* adsorbate-free AlN(101̄0), reaction Al(CH3)3(g) → Al(CH3)2* + CH3* (dissociative adsorption; Al(CH3)2 goes to the N atom and CH3 to the Al atom) at two bonded surface atoms (bare Al and bare N), cell cross-section 1.23 nm² parallel to the surface: r2SCAN+rVV10 d(Al-N) of the new bond, product 1.80 angstrom, d(C-Al) of the new bond, product 1.98 angstrom
* amorphous Al₂O₃ with 7.2×10¹⁴ OH/cm², reaction OH* + BuNH2 → C4H10N* + H2O (BuNH2 = butylamine), cell footprint 1.11 nm²: r2SCAN+rVV10 (remark: one patch of a glass that a learned potential made; the slab has a lower form) d(Al–N) of the new bond in the product 1.81 angstrom